Simulation summary

(110) Al₄CuRh₅ surface in P4/mmm, 4.2 Å thick by r2SCAN => average nearest-neighbor distance ⟨dNN⟩ 2.502 Å, z_max − z_min of the slab's atomic positions 2.353 Å, minimum interatomic distance 2.461 Å